Crystal, Symmetry, Method, Remark, Mixing enthalpy with respect to Cm In₃Sb₃SeTe₈ and Cm In₃Sb₃SeS₈ [meV/atom]
In₃Sb₃SeTe₅S₃, Cm, PBE+D3, -, 22.98
In₃Sb₃SeTe₂S₆, Cm, PBE, doubtful: it includes the strain energy of another functional's geometry, 17.24